Simulation summary

Within GGA-PBEsol, MoRh (P2/m, #10) (in the NbRh lattice) is found to have a density of electronic states g(E) within roughly 0.2 eV on either side of the Fermi level of 0.821 states/eV per atom.
Within AM05, LuPt (Cmcm) (on the lattice of YPt) is found to have a density of electronic states g(E) within roughly 0.2 eV on either side of the Fermi level of 0.624 states/eV per atom and a mean carrier speed at the Fermi energy of 5.044 10⁵ m/s.